r2SCAN run on As2 Ge2 K4 P1 Sb1 Sn2 (#8), 1 + 1 superlattice finished: average distance d_avg from Sn to the 3 nearest atoms = 2.726 Å, average distance d_avg from Ge to the 3 nearest atoms = 2.620 Å